First-principles data

Crystal  Space group  Method  Bulk modulus [GPa]
Pd1 Si1 Zr1  Pnma  r²SCAN  172
Ba1 S4 Y2  P-4m2  r2SCAN+rVV10  77
As1 Bi1  C2/m  r2SCAN+rVV10  31
PdTiO3  R-3  r2SCAN+U  185
SnSbTe  P-3m1  r2SCAN+rVV10  30
Ca1 H8 Y3  Pm-3m  r²SCAN  74
Mg<sub>2</sub>(CH<sub>2</sub>O<sub>2</sub>N)(BO<sub>3</sub>)  C2  r2SCAN+rVV10  39
PaZrOs  I4mm  r²SCAN  133